SevenNet-l3i5 (machine-learned potential) predicts that rhombohedral NaLi2CrF6 in R-3, No. 148 has a B_0 of 52 GPa.
BEEF-vdW predicts that cubic Li3AsSe4 in P-43m, No. 215 has a B_0 of 27 GPa.